First-principles data

bare TiN(100), surface Ti atom (bonded to 5 N, and to 2 C of the adsorbate; 0.4 Å above the adsorbate-free surface's top heavy atom) beside intact adsorbed 3-hexyne, coverage 0.86 per nm² by PBEsol ΔSCF on r2SCAN+rVV10 geometries (remark: its lab check passed, but had no case like this; a bond of the surface opens) => EB(Ti 2p3/2) − EB(substrate Ti 2p3/2) -0.05 eV
isolated Cd atom on substrate-free 1H-WS2 single layer with a through-thickness S divacancy, one S atom missing from each face at the same lateral site, adatom binding site, substrate supercell of 79 atoms by HSE06+rVV10 on r2SCAN+rVV10 geometries => ε_HOMO relative to E_vac on the atom's side -5.68 eV, lowest unoccupied eigenvalue aligned to the electrostatic vacuum potential on the atom's side -4.39 eV
tantalum(V) iodide (TaI5) (space group Pnma) by rev-vdW-DF2 (remark: not checked against measurements) => free energy of formation at 200 °C from solid tantalum and I2 gas at 1 bar, with harmonic phonons -0.451 eV/atom, free energy of formation at 300 °C from solid tantalum and I2 gas at 1 bar, with harmonic phonons -0.388 eV/atom, free energy of formation at 400 °C from solid tantalum and I2 gas at 1 bar, with harmonic phonons -0.326 eV/atom
HfO2 (polar orthorhombic Pca2₁) doped with Ba on 3.12% of the cation sublattice and charge-balanced by vacancies on 1.56% of O sites, (001) film, +3% epitaxial strain, one Hf31BaO63 SQS supercell by r2SCAN+rVV10 => average Born effective charge of Ba 2.82 e, average Born effective charge of Hf 5.18 e, average Born effective charge of O -2.59 e
sinoite (disilicon dinitride oxide), Au-for-Si substitution by r2SCAN with HSE06 band edges (remark: a charge may not be stable; the carriers may be the host's own) => highest stable charge q 2 e
gas-phase dissociative ionization e⁻ + Ta(NtBu)H3 → TaH3⁺ + NtBu + 2 e⁻ by CCSD(T)//ωB97X-D3(BJ) (remark: not checked against measurements) => thermochemical onset at 0 K 14.58 eV
gas-phase dissociation Zr(allyl)Cl3 → ZrCl3 + allyl by r2SCAN-D4//ωB97X-D3(BJ) (remark: not checked against measurements) => bond strength (BDE, 0 K) 2.57 eV
P in place of one Si atom in the top plane of the Si-terminated MnP-type RhSi(011) surface, axes chosen so that b < a < c by r2SCAN+rVV10 on rescaled rev-vdW-DF2 geometries (remark: the same calculation in rev-vdW-DF2 missed its lab check on pure metals) => ΔE_sub (P from PH3(g) − 3/2 H2(g), Si to Si(s)) -0.25 eV, solute segregation energy (zero at the corresponding site 4.2 Å deep, negative where this site is more stable) -0.22 eV
corundum (aluminum(III) oxide), Si-for-Al substitution paired with a missing Al atom, lowest-energy configuration for each charge state by HSE06 (remark: the supercell may bias an open shell's anisotropy; not checked against measurements) => lowest diagonal component of the elastic dipole tensor in its principal axes, for charge state -1 and a Fermi level at the valence band edge (positive if it swells the crystal) -2.8 eV, elastic dipole tensor, middle principal component, q = -1, EF at VBM, positive if the defect expands the lattice 0.0 eV, elastic dipole tensor, max. principal value (q = -1, EF at VBM, > 0 for expansion) 2.4 eV
amorphous Si3N4 surface with 4.3 NH2 nm⁻² and 4.3 NH nm⁻², reaction N-H* + MoCl5 → N-MoCl4* + HCl at a full inhibitor layer of benzenethiol (bound by PhSH + NH2* → C6H5S* + NH3; 3.4 per nm²), less one molecule per cell,, surface cell area 1.16 nm² by r2SCAN+rVV10 (remark: not checked against measurements; its edge-sharing tetrahedra may be unusually reactive; one patch of a glass that a learned potential made; the slab has a lower form) => reaction energy between isolated reactants and isolated products -1.09 eV
Hf0.5Zr0.5O2 (polar orthorhombic Pca2₁) doped with Ca on 3.12% of the cation sublattice and charge-balanced by vacancies on 1.56% of O sites, (001)-oriented film at -3% epitaxial strain, biaxial, one Zr16Hf15CaO63 special quasirandom structure, uniform switching through the Pbcm phase, oxygen ions passing through the cation planes by HSE06 on r2SCAN+rVV10 geometries => theoretical band gap (at the transition state) 4.92 eV
wurtzite aluminium nitride (space group P6_3mc), C-for-Al substitution, 1E20 defects/cc, defect charge +1, free-carrier scattering off by HSE06 (partly with r2SCAN force constants) + T-matrix and Boltzmann transport (remark: the same calculation in r2SCAN missed its lab check on dopants that give free carriers; the defect's scattering is probably a little low) => lattice thermal conductivity perpendicular to the c axis at 300 K 247 W/(m·K), κph(300 K) along c 225 W/(m·K)